DFT results

When the (110) surface of TaRuAu (I4mm) (7.0 Å film) is calculated with PBEsol+DMFT, the calculated bandgap energy is 0.0 eV.
When S replacing O (site 2 of 4) in In₃Cu₄ScO₈ (P2/m, #10) (substitution level 1/16) is calculated with MACE-MPA-0 (machine-learned potential), the substitution energy E_sub is 2.9 eV.
We ran GGA-PBEsol on Ni replacing Ta in wolframite-type TaGaO₄ (substitution level 1/4) and found that its net μ_spin per cell is 1 μ_B and its maximum site-projected spin moment is 0.261 μ_B.
When a neutral O interstitial in Fe₂CdO₄ (I4₁/amd, #141) (28-atom simulation cell) is calculated with PBEsol+DMFT, the largest lasting magnetic moment of any d shell in the paramagnetic regime is 4.738 μ_B and the maximum short-time (τ = 0) d-shell moment is 4.762 μ_B.
When ZnPt₅ (P4/mmm, #123) is calculated with GGA-PBEsol (remark: without LO-TO splitting), the top zone-centre optical mode is 215 1/cm.
When Co₂La₄Mg₃ (P2/m, #10) is calculated with GGA-PBEsol, the Debye temperature from elastic constants is 197.9 K.
We ran GGA-PBEsol on InPtNd (P6̄2m, #189) and found that its lattice parameter a is 7.557 Å, its volumetric mass density is 11.32 g cm⁻³, its mean distance to the closest neighbouring atom is 2.890 Å and its shortest interatomic distance is 2.778 Å.
We ran r²SCAN on the CsAsH(010) surface (C2/m, #12) (film 11.3 angstroms in thickness) and found that its calculated smallest direct gap is 0.727 eV.
We ran HISS on Bi replacing Mg in bridgmanite (MgSiO₃) (Pnma, #62) (substitution level 1/8) and found that its calculated max. energy gap near EF is 4.502 eV, its calculated energy separation between the highest filled and lowest empty states is 2.013 eV, its net μ_spin per cell is 1 μ_B and its maximum site-projected spin moment is 0.221 μ_B. Experimentally, undoped MgSiO3 (enstatite, Pbca) has a band gap of 8.8 eV (300 K, normal-incidence specular reflectance).
When a (010) surface slab of AgOF (thickness ≈ 10 Å, indices referred to the ordered cell, Au substituted for the outermost Ag) is calculated with MGGAC, the electron affinity is 5.9 eV.
We ran MS-PBEl on a neutral W-site vacancy in W₄NbZr (F4̄3m, #216) (vs. pure elements, 24 atoms/cell) and found that its E_form is 3.5 eV.
When GaRuZrSc (P4mm, #99) is calculated with r2SCAN+rVV10, the density of states within about 0.4 eV of the Fermi energy is 0.354 states/eV per atom.
When YCuIn5 (P4/mmm) is calculated with r2SCAN+SOC, the density of states within about 0.4 eV of the Fermi energy is 0.393 states/eV per atom.
We ran LDA on Sc₄AsTe₃ (Cmmm, #65) and found that its density of states within about 0.4 eV of the Fermi energy is 0.597 states/eV per atom.
We ran MS0 on GaInHg₄Ag₂Se₈ (Pm, #6) (remark: doubtful: it includes the strain energy of another functional's geometry) and found that its E_mix (ref. AgHg₂InSe₄ and AgHg₂GaSe₄, both Ama2) is 2.461 meV per atom.
When the Pt₂Rh₅(100) surface (I4/mmm, #139) (film 5.4 angstroms in thickness) is calculated with GGA-PBEsol (remark: doubtful: the cells may differ in a second way, such as a distortion that only some of them made, so their differences needn't come from the stated change), the work function is 5.2 eV.
When GaCo₂Ir (F4̄3m, #216) is calculated with MACE-MPA-0 (machine-learned potential), the mean atomic volume is 13 Å^3/atom.
When the (110) surface of Ru4AuAl5 (P4/mmm) (4.3 Å film) is calculated with PET-OMat-S (machine-learned potential), the surface energy is 1.9 J/m².
When a neutral Sr vacancy in SrAuZn3 (I4mm) (25-atom cell) is calculated with r2SCAN+SOC, the density of states within about 0.4 eV of the Fermi energy is 0.440 states/eV per atom.
We ran r²SCAN on a (110) film of TiRh2Al3 (about 8 Å thick (on the ordered crystal's own axes), with Cu for the outermost Al) and found that its density of states within about 0.2 eV of the Fermi energy is 0.818 states/eV per atom.
We ran HSE on the (10-10) surface of PdPtSb2 (P-3m1) (10.7 Å film) (remark: doubtful: it includes the strain energy of another functional's geometry) and found that its surface energy is 0.7 J/m².
We ran r²SCAN on Ru substituting for Pt in fluorite-type PtSn2 (Fm-3m) (1 in 8) and found that its lattice parameter a is 6.448 Å, its average of the 8 shortest interatomic distances from the doping site is 2.737 Å and its per-atom volume change ΔV/V0 is -1.518 %.
We ran GGA-PBEsol on a neutral Sb-on-Pt antisite in YbPtSb (F-43m) (24-atom cell, from the pure elements) and found that its E_form is 2.0 eV.
We ran GGA-PBEsol on the Ni₆PdFe₃(001) surface (P2₁/m, #11) (film 8.2 angstroms in thickness) and found that its magnetization M is 1.3 μB per atom.
When a neutral O interstitial in Mg3ZnGa4 (P-1) (32-atom cell) is calculated with BEEF-vdW, the density of states within about 0.4 eV of the Fermi energy is 0.338 states/eV per atom.
When the Al₃Ag(110) surface (P4/nmm, #129) (film 4.1 angstroms in thickness) is calculated with mBEEF, the density of states within about 0.2 eV of the Fermi energy is 0.455 states/eV per atom.
When Co substituting for Be in zinc-blende BeSe (F-43m) (1 in 16) is calculated with GGA-PBEsol, the net μ_spin per cell is 3.001 μ_B and the maximum site-projected spin moment is 2.121 μ_B.
We ran LDA on Al substituting for Ge (site 1 of 3) in Sc2Pt3IrGe4 (C222) (1 in 12) and found that its density of states within about 0.4 eV of the Fermi energy is 0.471 states/eV per atom.
When the CoFe₆(112̄0) surface (R3̄, #148) (film 10.5 angstroms in thickness) is calculated with LDA, the density of states within about 0.2 eV of the Fermi energy is 1.074 states/eV per atom, the spin polarization near EF is -6.22 % and the maximum site-projected spin moment is 2.812 μ_B.
We ran HSE on N replacing O (site 4 of 4) in TiLaP₂O₈ (C2, #5) (substitution level 1/32) (remark: doubtful) and found that its calculated max. energy gap near EF is 2.537 eV.
When ordered Hf₁.₇₅Ti₀.₂₅Ir (Imma, #74) (pair in the middle configuration) is calculated with GGA-PBEsol, the density of states within about 0.4 eV of the Fermi energy is 0.969 states/eV per atom.
When Al₂Ag₂Ba (P4/nmm, #129) is calculated with r2SCAN+SOC (remark: doubtful: it includes the strain energy of another functional's geometry), the formation energy per atom is -0.2 eV per atom.